Simulation summary

Ca5SeS4 (space group C2/m), Ca vacancy, site 2a at 0 0 0 by r2SCAN with HSE06 band edges -> (1-/2-) double acceptor level above the valence band 0.69 eV, (1-/2-) double acceptor level below the conduction band 2.54 eV
corundum (Al<sub>2</sub>O<sub>3</sub>), defect pair of a substitutional C impurity at the Al site and a substitutional C impurity at the Al site by r2SCAN (remark: C_Al–C_Al(-4) may not be converged) -> (2-/4-) transition level above the valence band 5.19 eV
beta-Ga<sub>2</sub>O<sub>3</sub> (space group C2/m), Au in an interstitial position by HSE06 -> (3+/1+) transition level above the valence band 1.09 eV, (3+/1+) transition level below the conduction band 3.12 eV
Rb<sub>2</sub>TbScTe<sub>4</sub> (rubidium terbium scandium telluride) (space group P2/m), Rb vacancy, at (0, 0, 0), Wyckoff 1a by HSE06 (remark: further charges may be stable; 4f levels left out) -> (0/1-) acceptor level above the valence band 0.04 eV, (0/1-) acceptor level below the conduction band 1.68 eV
MgZn<sub>3</sub>S<sub>4</sub> (magnesium zinc sulfide) (space group I-42m), substitutional vanadium impurity at the Mg site by r2SCAN with HSE06 band edges -> (2+/1+) double donor level above the valence band 0.19 eV, (2+/1+) double donor level below the conduction band 3.43 eV, (1+/0) donor level above the valence band 2.12 eV, (1+/0) donor level below the conduction band 1.49 eV
BaCu<sub>2</sub>O<sub>2</sub> (barium copper oxide) (space group I4<sub>1</sub>/amd), O vacancy by HSE06 (remark: further charges may be stable) -> (2+/1+) double donor level above the valence band 0.01 eV, (2+/1+) double donor level below the conduction band 2.58 eV, (1+/0) donor level above the valence band 0.68 eV, (1+/0) donor level below the conduction band 1.90 eV
PbCl2-type CaF<sub>2</sub>, substitutional S impurity at the F site, Wyckoff site 4c, atomic coordinates 0.48, 0.25, 0.84 by HSE06 (remark: further charges may be stable) -> (3+/2+) triple donor level above the valence band 2.58 eV, (3+/2+) triple donor level below the conduction band 7.44 eV, (2+/1+) double donor level above the valence band 2.58 eV, (2+/1+) double donor level below the conduction band 7.44 eV, (1+/0) donor level above the valence band 3.61 eV, (1+/0) donor level below the conduction band 6.41 eV
AlICl<sub>6</sub> (space group P2<sub>1</sub>), native Cl interstitial by r2SCAN+rVV10 with HSE06 band edges (remark: From another starting structure this defect rearranged the whole cell, so a lower form exists, its energies are upper limits, and its levels may be wrong) -> (1+/0) donor level above the valence band 1.24 eV, (1+/0) donor level below the conduction band 2.18 eV, (0/1-) acceptor level above the valence band 1.50 eV, (0/1-) acceptor level below the conduction band 1.92 eV